Calculated properties

ωB97M-V/SMD//B3LYP-D4 with no outer waters predicts that aqueous [Ga(C3H4N2)2(OH)(H2O)3]²⁺ (octahedral, singlet, ligand bound by 2 ring N, protonated at ring N ×2; ligand, in any protonation state: imidazole) has a lowest Wiberg bond order from Ga to the ligand's ring N of 0.46, a highest Wiberg bond order from Ga to the ligand's ring N of 0.47, a Wiberg index W_Ga–OH of 0.65, a smallest WBI between Ga and a coordinated water molecule of 0.31 and a largest Ga–O(water) Wiberg bond index of 0.33.